## OH-terminated α-cristobalite SiO2(101) with 4.9 OH nm⁻² as single silanols, reaction B-O-H* + ZnEt2 → B-O-ZnEt* + C2H6 (next cycle's ligand exchange; following O-H* + BCl3 → O-BCl2* + HCl and then O-BCl2* + H2O → O-BCl(OH)* + HCl and then O-BCl(OH)* + H2O → O-B(OH)2* + HCl; the grafted B is bonded to one O of the surface), 1.63 nm² cell
r2SCAN+rVV10 results
remark: this method missed its lab check on barriers
activation barrier (from the adsorbed state): 0.54 eV
transition-state energy (relative to the separated reactants): -0.17 eV
reverse barrier (from the adsorbed products): 1.56 eV
overall barrier (largest rise from any state to a later one, desorption included): 0.54 eV

## otherwise H-covered Si(110), reaction SiH3CH3(g) → SiH2CH3* + H* (dissociative adsorption) at two top atoms that face each other across a trough (bare Si and bare Si), 1.25 nm² cell
rev-vdW-DF2//r2SCAN+rVV10 results
remark: r2SCAN+rVV10 missed its lab check on barriers
activation barrier (from the adsorbed state): 0.04 eV
transition-state energy (relative to the separated reactants): -0.37 eV
reverse barrier: 2.02 eV
overall barrier (largest rise from any state to a later one): 0.04 eV

## H-covered Ge(001)-2×1, reaction GeH3SiH3(g) + H* → GeH3* + SiH4(g) (exchange with a surface group; the molecule's Ge atom gives one of its own H atoms to the leaving group, and takes the surface's) at a surface Ge atom, 2.56 nm² cell
ωB97M-V//r2SCAN+rVV10 results
remark: not checked against measurements; the saddle covers only part of the step
activation barrier (from the adsorbed state): 1.61 eV
transition-state energy (relative to the separated reactants): 1.10 eV
reverse barrier (from the adsorbed products): 1.82 eV
overall barrier (largest rise from any state to a later one, desorption included): 1.61 eV

## β-Si3N4(0001) with surface densities of 6.0 NH2/nm² and 6.0 NH/nm², etch step (*N)2(*NH)Si(NH2) + HF(g) + HF(g) → (*N)(*NH)SiF(NH2) + *NH + HF(g) (HF breaking the Si-N back bond (to *N), with a second HF as the proton's relay), 1.50 nm² cell
HSE06-D3(BJ)//r2SCAN+rVV10 results
remark: r2SCAN+rVV10 missed its lab check on barriers; a higher saddle may lie on the way; the saddle covers only a later part of the step
activation barrier (from the adsorbed state): 1.95 eV
transition-state energy (relative to the separated reactants): 0.51 eV